First-principles data

Within DD-RSH-CAM, C incorporated on the Mg sublattice ($\mathrm{C_{Mg}}$) in MgZn$_7$Se$_8$ (space group F$\bar{4}$3m) (atomically ordered alloy) is found to have an emission FWHM at room temperature for electron capture in charge state +2 of 0.46 eV. Within DD-RSH-CAM, Sn incorporated on the P sublattice ($\mathrm{Sn_{P}}$) in Ga$_3$AlP$_4$ (space group P$\bar{4}$3m) (atomically ordered alloy) (remark: this method missed its lab check on levels) is found to have an emission FWHM at room temperature for electron capture in charge state 0 of 0.33 eV.